Computed values

HSE predicts that a complex of a Li substitutional on Ga and an O substitutional on N (Li_Ga–O_N) in wurtzite gallium nitride [P63mc, #186] (charge 0, spin 1/2, about Cs symmetry, nucleus: Ga with 4 N at 1.92 to 1.96 Å, 1.94 Å from the atom with the most spin, mean of 2 alike) (remark: the isotropic part lacks core polarization) has a ⁶⁹Ga A-tensor eigenvalue of least magnitude of -92.4 MHz, a gallium-69 hyperfine parameter along the principal axis of second-strongest coupling of -93.6 MHz and a largest-magnitude principal value of the ⁶⁹Ga hyperfine tensor of -94.0 MHz.